formula, symmetry, system, functional, lattice constant a [Å], lattice constant c [Å], density [g/cm³], mean distance to the nearest neighbour [Å], shortest distance from Si to its first shell of neighbours [Å], longest distance from Si to its first shell of neighbours [Å]
SnSi6C2Ge5, R3m, 1.5 GPa, r²SCAN, 3.743, 64.47, 4.295, 2.192, 1.881, 2.376